{"compound": "TaI5* on Si-terminated TaSi2(10-12) precovered with 11.8 Si*/nm²", "system": "1.53 nm² surface supercell", "method": "r2SCAN+rVV10//rev-vdW-DF2", "remark": "the same calculation in rev-vdW-DF2 missed its lab check on clean surfaces; an adsorbed state may be short-lived; the clean surface was searched harder than the layer", "E_ads − E_ads(clean surface), positive if weaker [eV]": 0.45}
{"compound": "NO(ads) on Mo(110) with an initial EtCp coverage of 2.3 per nm²", "system": "1.75 nm² surface supercell", "method": "optB88-vdW//rev-vdW-DF2", "remark": "the same calculation in rev-vdW-DF2 missed its lab check on clean surfaces; the clean surface's cell may differ in width", "E_ads − E_ads(clean surface), positive if weaker [eV]": 0.06}